First-principles data

Task: estimate the r²SCAN result for Mg4Pd3Ga in P4/mmm.
Answer: atomic volume 16.3 Å3/atom

Q: What does r²SCAN give for YNiBC in P4/nmm?
A: The ε″ (interband, 3 eV) is 10 and the ε″ (interband, 5 eV) is 5.5.

Task: estimate the r2SCAN+rVV10 result for FeTaTe4 in Pmn21.
Answer: n(Fe 3d) per atom summed over filled states 6.9, band center ε_3d − EF of occupied Fe states -2.54 eV, n(Ta 5d) per atom summed over filled states 4.1, band center ε_5d − EF of occupied Ta states -2.85 eV, n(Te 5s) per atom summed over filled states 1.8 and band center ε_5s − EF of occupied Te states -11.65 eV

Task: estimate the r2SCAN+rVV10 result for Tl2ThI4Cl2 in C2/m.
Answer: EFG Vzz (I) -9.22 ×10²¹ V/m², ηQ(I) 0.35, I NQCC (absolute value) 153 MHz, highest nuclear quadrupole resonance frequency of iodine 45.0 MHz, EFG Vzz (Cl) 2.68 ×10²¹ V/m² and ηQ(Cl) 0.47